First-principles data

Task: estimate the LDA on r²SCAN+rVV10 geometries result for a free-standing (010) film of 6 cation layers cut from polar orthorhombic (Pca21) Hf0.5Zr0.5O2 (polar axis c, Hf and Zr in alternate planes, at +1.5% biaxial strain, bare) (remark: not checked against measurements).
Answer: energy of the bulk counterpart under the same strain above the strain-free bulk P21/c phase 84.2 meV per cation